DFT results

## Ca3Pd4Zn2 (C2/m)
r²SCAN results
principal EFG component V_zz at the Zn site: 7.08 ×10²¹ V/m²
EFG asymmetry parameter η at the Zn site: 0.56
size of the Zn NMR quadrupolar coupling C_Q: 20.9 MHz
highest pure quadrupole resonance frequency of zinc: 5.94 MHz